Crystal, Space group, System, Functional, Remark, Result
CrCu₂S₄, -, "neutral point defect V_Cu in a sheet, 28-atom supercell", vdW-DF2, doubtful, net spin moment of the cell 0.988 μB
Na3Ba3Sb2Bi, P-62m, -, r2SCAN, -, volume 36.0 Å³/atom